Simulation summary

amorphous ternary oxide containing gallium and zinc in a mole ratio of 5 to 1, O atom (bonded to 3 Ga; 2.70 Å from the defect) at an O vacancy (charge 0; the missing O was bonded to 3 Ga; nearest metals Ga at 1.4 Å, Ga at 1.6 Å, Ga at 2.6 Å, Ga at 3.3 Å and Ga at 3.3 Å) by DFT-r2SCAN (remark: not checked against measurements; a learned potential made the glass; includes a lasting rearrangement of the glass; with the core hole its sign may differ) => initial-state O 1s binding-energy shift (relative to its element's mean in the defect-free film) 0.11 eV, initial-state O 1s binding-energy shift (relative to the same atom without the defect) 0.09 eV
non-crystalline In–Ga–Zn oxide with [In]:[Ga]:[Zn] = 2:3:1, O atom (bonded to 2 In and 1 Ga; 3.94 Å from the defect) at an O vacancy (charge +2; the missing O was bonded to 1 In and 2 Ga; nearest metals In at 2.0 Å, Ga at 2.3 Å, Ga at 2.5 Å, Ga at 3.5 Å and Ga at 3.7 Å) by DFT-r2SCAN (remark: not checked against measurements; a learned potential made the glass; includes a lasting rearrangement of the glass; without the cell's charged background, about 0.2 eV higher per unit of positive charge; with the core hole its sign may differ) => initial-state O 1s binding-energy shift (relative to its element's mean in the defect-free film) -0.46 eV, initial-state O 1s binding-energy shift (relative to the same atom without the defect) 0.00 eV